Calculated properties

We ran DD-PBE0 on HSE06 geometries on an In atom occupying a Hf lattice site paired with an Y atom occupying a Hf lattice site (In_{Hf}–Y_{Hf}) in monoclinic HfO₂ (P2₁/c) (charge -1, spin 1/2, about C1 symmetry, nucleus: Y with 7 O at 2.17 to 2.34 Å, part of the defect, 4.3 Å from the atom with the most spin) (remark: this charge is never the stable one) and found that its net spin on the atom (in its Voronoi cell) is 0.002 electrons.